Computed values

We ran DFT-PBEsol on the AgAsO$_2$ (001) surface (C2) (18.9 Å film) and found that its ionization energy is 5.18 eV.